Simulation summary

## S diffusion along the Σ19 (331)[1-10] symmetric tilt grain boundary in fcc Cu
DFT (PBEsol) results
remark: the same calculation in r2SCAN missed its lab check
Em(S_Cu–V_Cu) along [1-10]: 0.43 eV
Em(S_Cu–V_Cu) along [11-6]: 0.53 eV
S interstitial/interstitialcy migration energy, [1-10] direction: 0.48 eV
S interstitial/interstitialcy migration energy, [11-6] direction: 1.35 eV